Simulation summary

1. Al$_{3}$Cu$_{3}$Pt in R3m: vdW-DF average DOS within approximately ±0.2 eV of the Fermi level 0.357 states/eV per atom
2. Ni$_{2}$FeAlC in P4/mmm: PBEsol average DOS within approximately ±0.2 eV of the Fermi level 0.535 states/eV per atom, spin polarization near the Fermi level 22.90 %, shear modulus (VRH average) 96.91 GPa, VRH Young's modulus 253.1 GPa, C$_{11}$ 428.9 GPa, C$_{12}$ 133.3 GPa
3. Co$_{3}$AgRu$_{3}$ in R3m: r2SCAN average DOS within approximately ±0.2 eV of the Fermi level 0.946 states/eV per atom, spin polarization near the Fermi level 1.77 %, maximum site-projected spin moment 2.074 μ_B
4. Fe$_{2}$Y$_{3}$B$_{2}$N$_{3}$ in I4/mmm, spins ferromagnetic: MS1 average DOS within approximately ±0.2 eV of the Fermi level 0.234 states/eV per atom, spin polarization near the Fermi level -10.54 %, maximum site-projected spin moment 1.557 μ_B
5. B1 cadmium telluride, -0.75% biaxial strain in the (110) plane: r2SCAN average DOS within approximately ±0.2 eV of the Fermi level 0.408 states/eV per atom, Fermi velocity averaged over the Fermi surface 5.094 10⁵ m/s, elastic strain energy 1.017 meV per atom, average in-plane stress (tensile positive) -0.651 GPa
6. Re$_{2}$Lu$_{2}$C$_{3}$ in C2/m: r2SCAN average DOS within approximately ±0.2 eV of the Fermi level 0.308 states/eV per atom
7. cubic Laves phase Cr$_{2}$Nb, +2% uniaxial strain along [110]: PBEsol average DOS within approximately ±0.2 eV of the Fermi level 1.162 states/eV per atom, elastic strain energy 2.817 meV per atom, tension-positive uniaxial stress 3.761 GPa
8. Al$_{4}$N$_{3}$As in Cm: r2SCAN average DOS within approximately ±0.2 eV of the Fermi level 0.027 states/eV per atom